First-principles data

NaLiCu$_2$TiSe$_4$ [No. 111]; MACE-MPA-0 (machine-learned potential) (remark: doubtful: the cell and its end members may not have kept one structure); mixing energy relative to NaCu$_3$TiSe$_4$ and NaLi$_3$TiSe$_4$ in the P$\bar{4}$3m structure: -7.053 meV/atom